Calculated properties

formula & case & lab value & functional & remark & result \\
\hline
Mg(0001)/MoSi$_2$(001) stack & - & - & r2SCAN+rVV10 & - & W$_{sep}$ 1.98 J m-2; interfacial work of adhesion (bounded above by 2γ of the metal) 1.33 J m-2; contact angle 0 deg; interlayer distance at the interface 2.08 Å \\
hexagonal close-packed Lu(0001) on a cubic SiC$_2$N$_4$(111) substrate & - & - & r2SCAN+rVV10 with HSE06 band edges & this method failed a lab check: a barrier's change between two metals on one substrate & n-SBH 1.77 eV; p-SBH 3.80 eV \\
W dissolved in Ta at 500 K & - & - & r2SCAN & - & ΔG$_{seg}$ at grain boundaries -0.063 eV; GB segregation energy at the energetically preferred site -0.024 eV; excess volume per solute atom -2.586 Å3 \\
Bi_Si at the NiSi(101)/Si(111) interface & 0.97 × 10¹⁴ atoms per square centimeter & - & r2SCAN & an idealized interface; this method failed its lab check & interface segregation energy E$_{seg}$ with respect to bulk Si -0.99 eV; E$_{seg}$ (relative to bulk NiSi) -1.90 eV; n-type SBH modulation by the interfacial dopant, relative to the undoped contact 0.00 eV \\
V(110)/KCl(110) stack & - & - & r2SCAN+rVV10 & this method failed a lab check: a work of adhesion's change between two substrates & W$_{sep}$ 0.68 J m-2; interfacial work of adhesion (bounded above by 2γ of the metal) 0.68 J m-2; contact angle 140 deg \\
Cd(0001) on ZrSiO4(100) (zircon structure) & - & - & r2SCAN+rVV10 with HSE06 band edges & - & n-SBH 1.34 eV \\
Zr/a-HfSiO$_4$ & - & - & r2SCAN & a learned potential made the glass & vacuum work function of the separated metal slab 3.299 eV; unrelaxed work of separation 2.707 J m-2 \\
BeCu on AlGaN2(10-10) & - & - & r2SCAN & - & interface energy 0.49 J m-2 \\
orthorhombic MgTi$_2$O$_5$(001)/chalcopyrite-type CuPN$_2$(110) interface & - & - & r2SCAN+rVV10 & - & W$_{sep}$ 1.15 J m-2; closest atomic contact across the interface 1.55 Å; potential step due to the interface dipole -2.28 eV \\
Hg$_{0.375}$Cd$_{0.625}$Se$_{0.75}$Te$_{0.25}$/Hg$_{0.125}$Mg$_{0.875}$Se$_{0.375}$Te$_{0.625}$ heterostructure grown on MgSe$_{0.375}$Te$_{0.625}$(001) & - & - & HSE06 + SOC & - & conduction-band offset (Hg$_{0.125}$Mg$_{0.875}$Se$_{0.375}$Te$_{0.625}$ minus Hg$_{0.375}$Cd$_{0.625}$Se$_{0.75}$Te$_{0.25}$) 1.167 eV; valence-band offset (Hg$_{0.375}$Cd$_{0.625}$Se$_{0.75}$Te$_{0.25}$ minus Hg$_{0.125}$Mg$_{0.875}$Se$_{0.375}$Te$_{0.625}$) 0.430 eV; calculated bandgap of Hg$_{0.375}$Cd$_{0.625}$Se$_{0.75}$Te$_{0.25}$ 0.529 eV; calculated bandgap of Hg$_{0.125}$Mg$_{0.875}$Se$_{0.375}$Te$_{0.625}$ 2.126 eV \\
trigonal Hf$_2$N$_2$S(0001)/cubic Ge(111) interface & - & - & r2SCAN+rVV10 & - & W$_{sep}$ 0.97 J m-2; closest atomic contact across the interface 2.03 Å; potential step due to the interface dipole -0.46 eV \\
Ni(001)/PbF$_2$(110) stack & - & - & r2SCAN+rVV10 & - & interlayer distance at the interface 2.07 Å \\
P4/mmm MnAl(001) on Pnma CuSbS2(001) & - & - & r2SCAN+rVV10 with HSE06 band edges & this method failed a lab check: a barrier's change between two metals on one substrate & n-SBH 0.74 eV; p-SBH 0.90 eV \\
tetragonal Sn(100)/tetragonal AgGaSe$_2$(101) interface & - & - & r2SCAN+rVV10 & - & closest atomic contact across the interface 2.75 Å; potential step due to the interface dipole -0.74 eV \\
BiScO$_3$/La$_x$Y$_{1-x}$LuO$_3$ (x = 0.5) heterostructure grown on BiScO$_3$(001) & - & - & a dielectric-dependent hybrid + SOC & this method failed a lab check: barrier for electrons & conduction-band offset (La$_{0.5}$Y$_{0.5}$LuO$_3$ minus BiScO$_3$) 2.552 eV \\
trigonal Ag$_2$F(01$\bar{1}$1)/NaCl-type NaH(100) interface & - & - & r2SCAN+rVV10 & - & closest atomic contact across the interface 1.82 Å; potential step due to the interface dipole 1.80 eV \\
I-42d ZnSnAs2(100) on Pnma LaAsTe(001) & - & - & r2SCAN+rVV10 & - & W$_{sep}$ 0.83 J m-2; closest atomic contact across the interface 2.55 Å; potential step due to the interface dipole 0.28 eV \\
GaP/In$_x$Ga$_{1-x}$P (x = 0.125) heterostructure grown on In$_{0.125}$Ga$_{0.875}$P(001) & - & - & HSE06 + SOC & - & conduction-band offset (In$_{0.125}$Ga$_{0.875}$P minus GaP) 0.108 eV; valence-band offset (GaP minus In$_{0.125}$Ga$_{0.875}$P) 0.021 eV; calculated bandgap of GaP 2.069 eV; calculated bandgap of In$_{0.125}$Ga$_{0.875}$P 2.197 eV \\
cubic BaNbO$_3$(111)/rhombohedral Ga$_2$O$_3$(0001) interface & - & - & r2SCAN+rVV10 & - & closest atomic contact across the interface 1.91 Å; potential step due to the interface dipole 0.77 eV \\
orthorhombic AuSn$_4$(010) on a B1 NaI(100) substrate & - & - & r2SCAN+rVV10 with HSE06 band edges & this method failed a lab check: a barrier's change between two metals on one substrate & n-SBH 2.15 eV; p-SBH 2.31 eV \\
F-43m GaAs(110) on P-4m2 AlGaAs2(112) [zincblende (110)], fit 2 & - & the interface of GaAs with Ga0.5Al0.5As: valence band offset = 210 meV (GaAs's edge is the higher, deduced from modulation-doped p-channel heterojunction) & r2SCAN+rVV10 & not checked against measurements & valence-band offset (GaAs minus AlGaAs$_2$) 0.25 eV; conduction-band offset (GaAs minus AlGaAs$_2$) -0.20 eV \\
interface between Zr$_5$Si$_3$ and Si(111), with interfacial Sc & - & - & r2SCAN with HSE06 band edges & this method failed its lab check & n-SBH 0.37 eV; p-SBH 0.75 eV \\
monoclinic B$_4$C(010)/monoclinic LuNbO$_4$(010) interface & - & - & r2SCAN+rVV10 & - & W$_{sep}$ 1.70 J m-2; closest atomic contact across the interface 1.41 Å; potential step due to the interface dipole 0.27 eV \\
Fm-3m Pb(100) on P63/mmc BN(0001) & - & - & r2SCAN+rVV10 & - & closest atomic contact across the interface 3.65 Å; potential step due to the interface dipole 0.44 eV \\